Calculated properties

- gaseous Si2H5Cl, name: chlorodisilane: ωB97X-D3(BJ) Hirshfeld charge on the SiH3 group 0.02 e, Hirshfeld charge on the SiH2 group 0.11 e, Hirshfeld charge on the Cl atom -0.13 e